First-principles data

Compound, System, Functional, Smallest S-Ni spacing around the S solute [angstrom], Smallest S-Si spacing around the S solute [angstrom], Bader charge on the S solute atom [e], Voronoi atomic volume of segregated S [Å3]
S substitution for Ni at the (101) TB in MnP-type NiSi, "most stable site, one solute atom per 1.01 nm²", r²SCAN, 2.24, 2.76, -0.65, 15.2